Calculated properties

When a P vacancy (V_P) in Ga3AlP4 (I-42m, #121) is calculated with r²SCAN with HSE06 band edges (remark: further charges may be stable), the ZPL position for hole capture by a center of charge 0 is 1.29 eV, the lattice reorganization energy λ (h⁺ capture, initial q = 0) is 0.43 eV, the average phonon energy ⟨ħω⟩ for hole trapping at a defect of charge 0 is 22 meV, the lower bound on the HR factor for hole capture at charge 0 is 19.2, the classical barrier for nonradiative hole capture in charge state 0 is 0.44 eV and the free-to-bound emission peak (radiative hole capture, initial q = 0) is 0.87 eV.
When Br on the Se site (Br_Se) in 2H-tungsten diselenide is calculated with hybrid DFT (HSE06), the ZPL position for hole capture by a center of charge 0 is 1.28 eV, the lattice reorganization energy λ (h⁺ capture, initial q = 0) is 0.07 eV, the free-to-bound emission peak (radiative hole capture, initial q = 0) is 1.22 eV and the free-to-bound emission linewidth at 300 K (hole capture in charge state 0) is 0.14 eV.